{"compound": "titanium selenide Ti2Se3", "space_group": "R-3m, #166", "system": "uniaxial [11-20] strain of -1%", "method": "HISS", "calculated bandgap energy [eV]": 0.00}
{"compound": "HfNb3In2 intermetallic", "space_group": "P1, #1", "system": "(001) plane strained biaxially by -3%, remaining dimensions unchanged", "method": "HSE06 hybrid DFT", "calculated bandgap energy [eV]": 0.00}